Simulation summary

Formula, Case, Method, Remark, "Al 2p3/2 core ionization energy (relative to the vacuum level of the surface with no adsorbate, calibrated using one experimental peak) [eV]"
bare amorphous Al2O3 substrate, "Al atom (in C2H6Al; bonded to 2 C, and to 2 O of the surface) of reacted AlMe2Cl (split into C2H6Al (on Al and O) and Cl (on Al)), surface coverage 0.90 nm⁻²", PBEsol ΔSCF on r2SCAN+rVV10 geometries, "its lab check passed, but had no case like this; one small patch, and a learned potential made the glass; its calibration, in a metal, may not carry over; other products may be lower", 79.86